Computed values

In9PdNi5 (No. 157) by r2SCAN => volume per atom 18.0 A^3/atom